compound; space group; theory; result
NbSiC2; P3m1; r2SCAN; density of electronic states g(E) within roughly 0.2 eV on either side of the Fermi level 0.321 states/eV per atom
HgZnSSe; P3m1; WC; E_f -0.44 eV/atom